Calculated properties

ordered Hf0.5Zr0.5O2, ultrathin sheet, uniaxially strained in-plane by +1%, normal to a shortest lattice vector | PET-MAD-S 1.6 (machine-learned potential) | frequency of the lowest Γ-point optical mode (negative values denote imaginary frequencies) 66.98 cm^-1
Ga2TeSe (space group P-3m1), +1.5% uniaxial strain along [1-100] | MACE-MPA-0+D3(BJ) (machine-learned potential) | frequency of the lowest Γ-point optical mode (negative values denote imaginary frequencies) 22.22 cm^-1